Calculated properties

* InGaP₂ (No. 31), +2% strain applied along the [100] axis: GFN1-xTB (tight binding) strain energy 2.596 meV atom⁻¹, tension-positive uniaxial stress 1.715 GPa
* GaAlN₂ (No. 166), +1% biaxial strain parallel to (0001): PBEsol strain energy 3.373 meV atom⁻¹, average of the two in-plane principal stresses (tension taken as positive) 6.184 GPa